1. ErAgSn (P63mc), electrons: HSE06 peak τ-scaled power factor σS²/τ at room temperature 1.6 ×10¹⁰ W/(m K² s), peak τ-scaled power factor σS²/τ at 600 K 6.1 ×10¹⁰ W/(m K² s), peak τ-scaled power factor σS²/τ at 900 K 12 ×10¹⁰ W/(m K² s)
2. Ca2NbVO6 (P21/c): r2SCAN+U volume per atom 12 Å³/atom
3. orthorhombic Cd3SeS2 (Fdd2): r2SCAN+rVV10 and r2SCAN stiffness coefficient c44 23.5 GPa, stiffness coefficient c55 23.5 GPa, stiffness coefficient c66 8.3 GPa
4. chalcopyrite Ga2AsP: r2SCAN highest polar LO phonon frequency 383 cm⁻¹
5. tetragonal Na3PaF8 (I4/mmm): r2SCAN total (electronic + ionic) dielectric constant 6
6. Mo2C (P-31m): r2SCAN enthalpy of formation -0.1 eV/atom; vs experiment: Mo2C (phase not stated): formation enthalpy = -10.9 kcal/mol, or -0.158 eV/atom (298 K)
7. Li8Bi2PdO10 (C2/m): r2SCAN root-mean-square displacement of Li along one axis at 298 K 0.124 angstrom, root-mean-square displacement of Bi along one axis at 298 K 0.062 angstrom, root-mean-square displacement of Pd along one axis at 298 K 0.074 angstrom, root-mean-square displacement of O along one axis at 298 K 0.093 angstrom
8. trigonal BaMg5Bi4 (P-3m1): r2SCAN+rVV10 highest phonon frequency ω_max 269 cm⁻¹, highest LO phonon frequency at Γ 242 cm⁻¹, phonon band centre 129 cm⁻¹, Debye temperature from the mean phonon frequency 248 K, widest phononic band gap 0 cm⁻¹, ZPE 24.1 meV/atom
9. orthorhombic Cs5GeAs3 (Pnma): r2SCAN+rVV10 highest phonon frequency ω_max 291 cm⁻¹, highest LO phonon frequency at Γ 291 cm⁻¹, phonon band centre 89 cm⁻¹, Debye temperature from the mean phonon frequency 171 K, widest phononic band gap 65 cm⁻¹, ZPE 16.5 meV/atom
10. BiFe2ScO6 (R3), at 600 K: r2SCAN+U frequency at 50% cumulative lattice thermal conductivity for 100 nm grains 57 cm⁻¹, frequency at 90% cumulative lattice thermal conductivity for 100 nm grains 256 cm⁻¹
11. olivine-type Mg2GeS4, T = 600 K: r2SCAN frequency below which phonons contribute 50% of κL 58 cm⁻¹, frequency below which phonons contribute 90% of κL 134 cm⁻¹
12. monoclinic Sr3P14 (P2_1/c), T = 300 K: r2SCAN phonon thermal conductivity (κph) 0.56 W/mK, phonon thermal conductivity of the isotopically pure crystal 0.56 W/mK, phonon thermal conductivity κph in grains of size 100 nm 0.51 W/mK, thermal diffusivity of the lattice 0.37 mm²/s, volumetric heat capacity at constant volume 1.51 MJ/(m³ K), heat-capacity-weighted anharmonic linewidth-to-frequency ratio in percent 3.0
13. triclinic Cu4In3AlSe8 (P1), hole carriers: r2SCAN + SOC (remark: The undoped crystal's own electrons and holes change the coefficient by 10 μV/K or more up to 10¹⁹ per cm³ at 600 K and up to 10²⁰ at 900 K, and the second set's often at heavier doping and lower temperature too. Those values, of which some even have their sign reversed, hang on the gap, and on giving electrons and holes the same relaxation time. r2SCAN usually makes a gap too narrow. HSE06 gives these bands a gap of 1.01 eV) Seebeck coefficient α for a doping density of 1e+18/cm³ at room temperature 537 μV K⁻¹, Seebeck coefficient α for a doping density of 1e+19/cm³ at room temperature 347 μV K⁻¹, Seebeck coefficient α for a doping density of 1e+20/cm³ at room temperature 182 μV K⁻¹, Seebeck coefficient α for a doping density of 1e+21/cm³ at room temperature 69 μV K⁻¹
14. Gd2Be2GeO7 (P-421m): r2SCAN and HSE06 (remark: signs depend on the cell's orientation) piezoelectric coefficient d14 3.0 pC/N, piezoelectric coefficient d36 2.0 pC/N
15. orthorhombic LaYO3 (Imma): r2SCAN enthalpy of formation -3.7 eV/atom
16. trigonal SrCd2As2 (P-3m1): HSE06 + SOC intrinsic Seebeck coefficient along the a axis at 600 K -524 μV K⁻¹, intrinsic Seebeck coefficient along the a axis at 900 K -389 μV K⁻¹, thermopower S (undoped, c direction, 600 K) -257 μV K⁻¹, thermopower S (undoped, c direction, 900 K) -18 μV K⁻¹